Relaxed structures from a DFT study of vanadium on Mo's site in free-standing monolayer MoSi2N4

They can include metastable forms and reference structures, such as a clean host or a free molecule. Learned potentials proposed many of the starting structures, and made any amorphous part.

A slab (Mo35N144Si72V, charge -1), relaxed in rev-vdW-DF2:
252
Lattice="17.4158 0 0 -8.7079 15.0825 0 0 0 23" pbc="T T F"
N 1.45 0.838 8.011
N 4.354 0.838 8.005
N 7.256 0.838 8.006
N 10.16 0.838 8.006
N 13.062 0.838 8.006
N 15.965 0.837 8.011
N 0 3.345 8.015
N 2.902 3.351 8.006
N 5.805 3.352 8.007
N 8.708 3.352 8.007
N 11.611 3.352 8.007
N 14.513 3.351 8.006
N -1.451 5.863 8.006
N 1.451 5.863 8.006
N 4.354 5.865 8.006
N 7.257 5.865 8.007
N 10.159 5.865 8.007
N 13.062 5.865 8.006
N -2.903 8.379 8.006
N 0 8.379 8.006
N 2.903 8.379 8.006
N 5.805 8.379 8.006
N 8.708 8.379 8.006
N 11.611 8.379 8.006
N -4.355 10.894 8.006
N -1.452 10.893 8.006
N 1.452 10.893 8.006
N 4.356 10.894 8.006
N 7.257 10.893 8.006
N 10.159 10.893 8.005
N -5.811 13.41 8.014
N -2.904 13.407 8.006
N 0 13.407 8.006
N 2.905 13.407 8.006
N 5.811 13.41 8.015
N 8.708 13.408 8.01
Si 0 1.667 8.544
Si 2.898 1.673 8.515
Si 5.802 1.675 8.513
Si 8.708 1.675 8.513
Si 11.613 1.675 8.514
Si 14.518 1.673 8.515
Si -1.449 4.184 8.516
Si 1.449 4.184 8.516
Si 4.351 4.188 8.514
Si 7.256 4.189 8.514
Si 10.16 4.189 8.514
Si 13.064 4.188 8.514
Si -2.901 6.702 8.513
Si 0 6.701 8.514
Si 2.901 6.702 8.513
Si 5.804 6.704 8.513
Si 8.708 6.704 8.514
Si 11.611 6.704 8.513
Si -4.355 9.219 8.513
Si -1.451 9.217 8.513
Si 1.452 9.217 8.513
Si 4.355 9.219 8.513
Si 7.257 9.22 8.513
Si 10.159 9.22 8.513
Si -5.809 11.735 8.516
Si -2.905 11.732 8.513
Si 0 11.731 8.513
Si 2.905 11.732 8.513
Si 5.809 11.735 8.516
Si 8.708 11.737 8.515
Si -7.264 14.249 8.544
Si -4.36 14.245 8.516
Si -1.453 14.244 8.513
Si 1.453 14.244 8.513
Si 4.36 14.245 8.516
Si 7.264 14.249 8.544
N 0 1.638 10.275
N 2.901 1.675 10.253
N 5.804 1.675 10.254
N 8.708 1.675 10.254
N 11.611 1.675 10.254
N 14.515 1.675 10.254
N -1.449 4.185 10.255
N 1.449 4.185 10.255
N 4.353 4.189 10.254
N 7.256 4.189 10.255
N 10.16 4.189 10.255
N 13.063 4.189 10.254
N -2.902 6.703 10.254
N 0 6.703 10.255
N 2.902 6.703 10.254
N 5.805 6.704 10.254
N 8.708 6.704 10.255
N 11.611 6.704 10.255
N -4.354 9.218 10.254
N -1.451 9.217 10.254
N 1.451 9.217 10.254
N 4.354 9.218 10.254
N 7.256 9.218 10.254
N 10.16 9.218 10.254
N -5.808 11.735 10.255
N -2.903 11.731 10.254
N 0 11.731 10.254
N 2.903 11.731 10.254
N 5.808 11.735 10.255
N 8.708 11.733 10.253
N -4.359 14.245 10.255
N -1.452 14.244 10.254
N 1.452 14.244 10.254
N 4.359 14.245 10.255
N -7.29 14.264 10.275
N 7.29 14.264 10.276
V 0 0 11.5
Mo 2.887 0.002 11.5
Mo 5.801 -0.001 11.5
Mo 8.708 -0.001 11.5
Mo 11.615 -0.001 11.5
Mo 14.529 0.002 11.5
Mo 1.445 2.499 11.5
Mo 4.351 2.512 11.5
Mo 7.256 2.513 11.5
Mo 10.16 2.513 11.5
Mo 13.065 2.512 11.5
Mo 15.97 2.499 11.5
Mo -2.9 5.024 11.5
Mo 0 5.024 11.5
Mo 2.9 5.024 11.5
Mo 5.804 5.027 11.5
Mo 8.708 5.027 11.5
Mo 11.612 5.027 11.5
Mo -4.353 7.542 11.5
Mo -1.451 7.541 11.5
Mo 1.451 7.541 11.5
Mo 4.353 7.542 11.5
Mo 7.256 7.543 11.5
Mo 10.16 7.543 11.5
Mo -5.806 10.059 11.5
Mo -2.903 10.056 11.5
Mo 0 10.055 11.5
Mo 2.903 10.056 11.5
Mo 5.807 10.059 11.5
Mo 8.708 10.058 11.5
Mo -4.357 12.571 11.5
Mo -1.452 12.569 11.5
Mo 1.452 12.569 11.5
Mo 4.357 12.571 11.5
Mo 7.266 12.581 11.5
Mo 10.15 12.581 11.5
N 0 1.637 12.724
N 2.901 1.675 12.746
N 5.805 1.675 12.746
N 8.708 1.675 12.746
N 11.611 1.675 12.746
N 14.515 1.675 12.747
N -1.449 4.185 12.745
N 1.449 4.185 12.745
N 4.353 4.189 12.746
N 7.256 4.189 12.746
N 10.16 4.189 12.746
N 13.063 4.189 12.746
N -2.902 6.703 12.746
N 0 6.703 12.746
N 2.902 6.703 12.746
N 5.805 6.704 12.746
N 8.708 6.704 12.746
N 11.611 6.704 12.746
N -4.354 9.218 12.746
N -1.451 9.217 12.746
N 1.451 9.217 12.746
N 4.354 9.218 12.746
N 7.256 9.218 12.746
N 10.16 9.218 12.746
N -5.808 11.735 12.745
N -2.903 11.731 12.746
N 0 11.731 12.746
N 2.903 11.731 12.746
N 5.808 11.735 12.745
N 8.708 11.733 12.746
N -4.359 14.245 12.745
N -1.452 14.244 12.746
N 1.452 14.244 12.746
N 4.359 14.245 12.745
N -7.29 14.264 12.724
N 7.29 14.264 12.724
Si 0 1.667 14.456
Si 2.898 1.673 14.485
Si 5.802 1.675 14.486
Si 8.708 1.675 14.487
Si 11.613 1.675 14.487
Si 14.518 1.673 14.485
Si -1.449 4.184 14.484
Si 1.449 4.184 14.484
Si 4.351 4.188 14.487
Si 7.256 4.189 14.487
Si 10.16 4.189 14.487
Si 13.064 4.188 14.487
Si -2.901 6.702 14.487
Si 0 6.701 14.487
Si 2.901 6.702 14.487
Si 5.804 6.704 14.487
Si 8.708 6.705 14.487
Si 11.611 6.704 14.487
Si -4.355 9.219 14.487
Si -1.452 9.217 14.487
Si 1.452 9.217 14.488
Si 4.355 9.219 14.487
Si 7.257 9.22 14.487
Si 10.159 9.22 14.486
Si -5.809 11.735 14.483
Si -2.905 11.732 14.487
Si 0 11.731 14.487
Si 2.905 11.732 14.487
Si 5.809 11.735 14.484
Si 8.708 11.736 14.485
Si -7.264 14.249 14.456
Si -4.36 14.245 14.483
Si -1.453 14.244 14.487
Si 1.453 14.244 14.487
Si 4.36 14.245 14.484
Si 7.265 14.249 14.456
N 1.45 0.837 14.989
N 4.354 0.838 14.994
N 7.256 0.838 14.994
N 10.159 0.838 14.994
N 13.062 0.838 14.995
N 15.966 0.837 14.99
N 0 3.345 14.985
N 2.903 3.351 14.994
N 5.805 3.352 14.993
N 8.708 3.352 14.993
N 11.611 3.352 14.994
N 14.513 3.351 14.995
N -1.451 5.864 14.994
N 1.451 5.864 14.994
N 4.354 5.865 14.994
N 7.257 5.866 14.993
N 10.159 5.866 14.993
N 13.062 5.865 14.994
N -2.903 8.379 14.994
N 0 8.379 14.994
N 2.903 8.379 14.994
N 5.806 8.38 14.994
N 8.708 8.38 14.993
N 11.61 8.38 14.994
N -4.356 10.894 14.994
N -1.452 10.893 14.994
N 1.452 10.893 14.994
N 4.356 10.894 14.994
N 7.257 10.893 14.994
N 10.159 10.893 14.994
N -5.812 13.41 14.985
N -2.905 13.407 14.994
N 0 13.407 14.994
N 2.905 13.407 14.994
N 5.812 13.41 14.985
N 8.708 13.408 14.989
